DFT results

Task: estimate the r2SCAN shifted to the HSE06 gap result for La3 O7 Sb1 (space group Cmcm, no. 63).
Answer: zero-frequency electronic refractive index 1.97, electronic contribution to the dielectric constant 3.88, index of refraction n for 589 nm light 2.00, long-wavelength Δn 0.016, optical birefringence at 589 nm 0.018 and Abbe number Vd 40

Q: What does r2SCAN shifted to the HSE06 gap give for Ce2Fe2O5S2 (space group I4/mmm)?
A: The zero-frequency electronic refractive index is 3.03, the electronic contribution to the dielectric constant is 9.20, the index of refraction n for 589 nm light is 3.04, the long-wavelength Δn is 0.187, the optical birefringence at 589 nm is 0.753 and the optical absorption edge at 1 μm⁻¹ (direct transitions only) is 1.39 eV.